Computed values

tetragonal Ag2SeF6 (P4_2/mnm) by r2SCAN meta-GGA → calculated smallest direct gap 3.34 eV
trigonal KHgUCl6 (P-31c) by r2SCAN+rVV10 → calculated smallest direct gap 0.84 eV, calculated E_g (with SOC) 0.65 eV
triclinic CoFeTi4S8 (P-1) by HSE06 hybrid DFT → calculated smallest direct gap 0.61 eV
monoclinic NaIn(PO4)F (C2/c) by HSE06 hybrid DFT → calculated smallest direct gap 5.42 eV, calculated E_g (with SOC) 5.38 eV